Calculated properties

Q: What does GFN1-xTB (tight binding) give for TiW2ReS8 [Pmm2, orthorhombic] (remark: doubtful: it relaxed to a cell whose proportions differ from the given one's by over 8%)?
A: The density of states within about 0.4 eV of the Fermi level is 0.493 states/eV per atom.

Q: What does GGA-PBE give for rock salt tin monophosphide?
A: The lattice constant a is 5.596 Å.
When it is measured, a = 5.536 Å (NaCl type, high-pressure phase quenched to ambient, powder X-ray diffraction).

Task: estimate the r2SCAN+rVV10 result for a two-dimensional crystal of GeCrTe3 [R-3, rhombohedral] (layer count 2).
Answer: largest spin moment on one atom 3.315 μB

Q: What does LDA give for a two-dimensional crystal of BN (boron nitride) [Fmm2, orthorhombic] (layer count 5)?
A: The ionization energy is 6.1 eV.

Task: estimate the RPBE result for YScAl2O6 [R32, rhombohedral].
Answer: formation energy -3.0 eV/atom

Task: estimate the GGA-PBE result for HfWO4(010) [Cmmm, orthorhombic] (7.0 Å thick layer).
Answer: surface energy 0.7 J/m2

Q: What does r2SCAN+D3(BJ) give for the (010) surface of Al5PAs3Sb [Cm] (4.1 Å film) (remark: doubtful: it includes the strain energy of another functional's geometry)?
A: The surface energy is 0.8 J/m2.

Task: estimate the r²SCAN result for C replacing N (C_N) (4-fold site) in Zr3N2O3 [Cmc21, orthorhombic] (dopant: C, 25%).
Answer: calculated widest gap near the Fermi level 1.677 eV

Q: What does r2SCAN+rVV10 give for a (010) slab of Sc2S3 (scandium sesquisulfide) [C2/m, monoclinic] (5.5 Å thick layer)?
A: The electron affinity is 3.7 eV.

Task: estimate the r²SCAN result for Sn replacing Bi (Sn_Bi) in a sheet of MnBi2Te4 (dopant: Sn, 25%) (remark: doubtful).
Answer: work function 4.9 eV

Task: estimate the r²SCAN result for a neutral Ge-on-Si antisite (site 2 of 2) in GeSi5N8 [I-4] (28-atom cell).
Answer: calculated widest gap near the Fermi level 4.164 eV and calculated gap between filled and empty levels 4.164 eV

Q: What does GGA-PBE give for a substitutional Ni atom (Ni_Fe) in Fe (iron) [I4/mmm, tetragonal] (+3% equibiaxial strain parallel to (001), Ni doping level 12.5%)?
A: The lattice constant a is 2.914 Å, the lattice constant c is 2.793 Å, the mean distance from the doped site to its 14 nearest neighbours is 2.654 Å and the change in volume per atom is 1.589 %.

Q: What does GGA-PBE give for the (001) surface of Ni2GeSi [P21] (9.2 Å film) (remark: doubtful: it includes the strain energy of another functional's geometry)?
A: The surface energy is 0.8 J/m2.

Q: What does PBE+D3(BJ) give for a (001) slab of BiSb (bismuth antimonide) [P2/m, monoclinic] (19.2 Å thick layer)?
A: The work function is 4.0 eV.

Q: What does GGA-PBE give for ordered Ba0.5Ca0.5Ga2P2 [P-3m1, trigonal]?
A: The bulk modulus is 59 GPa.

Task: estimate the LDA result for SrMgScCd [P4mm, tetragonal].
Answer: density of states within about 0.2 eV of the Fermi level 0.966 states/eV per atom and mean Fermi velocity 2.884 10⁵ m/s

Q: What does GGA-PBE give for Ga substituting for Cu in CuTi2S4 [I41/amd] (1 in 4) (remark: doubtful: it includes the strain energy of another functional's geometry)?
A: The substitution energy is 0.1 eV.

Task: estimate the GGA-PBE result for the (010) surface of HfZrN2 [C2/m] (7.9 Å film).
Answer: work function 3.9 eV

Q: What does LDA give for Ca2Au2Pb [P4/mbm]?
A: The density of states within about 0.2 eV of the Fermi level is 0.395 states/eV per atom.

Task: estimate the GGA-PBEsol result for the (11-20) surface of Pb5S3SeTe [R3m] (8.6 Å film).
Answer: surface energy 0.3 J/m2

Task: estimate the PBE+D3(BJ) result for the (110) surface of zinc-blende AlAs [F-43m] (8.1 Å film).
Answer: surface energy 0.9 J/m2

Task: estimate the GGA-PBEsol result for CoCuAl4 [I422, tetragonal].
Answer: calculated band gap 0.0 eV

Task: estimate the GGA-PBE result for TiAl2 [Cmmm].
Answer: density of states within about 0.2 eV of the Fermi level 0.448 states/eV per atom

Q: What does PET-OMat-S (machine-learned potential) give for a neutral native Bi interstitial (Bi_i) in ordered K0.5Li0.5BiO3 [R3, rhombohedral] (30-atom supercell, referenced to the pure elements)?
A: The formation energy is -2.8 eV.